DFT results

We ran r2SCAN+rVV10 on one Hf atom on free-standing graphene with a trivacancy (at the transition state for passing through) and found that its distance from the sheet's mid-plane is 0.01 Å, its Bader charge of Hf is 2.16 e, its Hirshfeld moment of Hf is 0.00 μB, its net spin moment is 0 μB, its shortest Hf-C distance is 2.08 Å and its deformation energy of the sheet is 2.74 eV.